Calculated properties

1. trigonal Sb2Te(0001) on top of hexagonal Pt2Ge(11-21): r²SCAN+rVV10 interface separation energy 1.31 J/m^2, minimum atom–atom distance between film and substrate 2.57 angstrom, contact potential across the interface -0.79 eV
2. SrW/amorphous Al2O3 gate stack: r2SCAN (remark: a learned potential made the glass; this method failed a lab check: effective work function on HfO₂) effective work function (EWF) 3.250 eV
3. InSe(0001) (P63/mmc) on top of tetragonal Ba2PbO4(112): r²SCAN+rVV10 interface separation energy 0.27 J/m^2, minimum atom–atom distance between film and substrate 2.93 angstrom, dipole-induced potential shift at the interface 0.35 eV
4. tetragonal InGaSb2(001) [zincblende (100)]/tetragonal ZnGa2Te4(001): r²SCAN+rVV10 with HSE06 band edges valence band step from ZnGa2Te4 to InGaSb2 1.22 eV, conduction band step from ZnGa2Te4 to InGaSb2 -0.21 eV
5. orthorhombic YFeO3(001) on top of tetragonal BaSrTi2O6(100) [perovskite (110)]: r²SCAN+rVV10 interface separation energy 2.79 J/m^2, minimum atom–atom distance between film and substrate 1.96 angstrom, dipole-induced potential shift at the interface 0.07 eV
6. NbSi2/6H-SiC(000-1): r2SCAN interfacial energy σ 2.57 J/m^2
7. Sn segregated on the Si site at the C49-TiSi2(021)/Si(110) contact interface, 1.19 × 10¹⁴ atoms per square centimeter: HSE06 (remark: an idealized interface; the same calculation in r2SCAN failed its lab check) Schottky barrier height for electrons 0.52 eV, p-type Schottky barrier height 0.63 eV
8. R-3 In6WO12(0001) on P63/mmc GaS(0001): r²SCAN+rVV10 with HSE06 band edges valence band step from GaS to In6WO12 -1.46 eV, conduction band step from GaS to In6WO12 -0.02 eV